Task: estimate the r²SCAN result for interstitial nickel at the 30° Shockley partial with an phosphorus core in indium phosphide (space group F4̄3m) (Burgers vector 1/6⟨112⟩, line along ⟨110⟩, glide plane (111), core structure: glide set, with its core atoms paired along the line, one defect per 16.7 Å of line).
Answer: distance from Ni to its nearest atom (in the bulk, charge +1) 2.27 Å, Löwdin charge of Ni (in the bulk, charge +1) 0.66 e and Hirshfeld moment of Ni (in the bulk, charge +1) 0.64 μB